First-principles data

formula; method; remark; Ta self-interstitial E_m ∥ [-111] [eV]
Ta self-diffusion along the Σ7 (321)[-111] symmetric tilt grain boundary in bcc Ta; RPBE; "the same calculation in r2SCAN missed its lab check; metastable, as the host can rebuild around the defect"; 0.50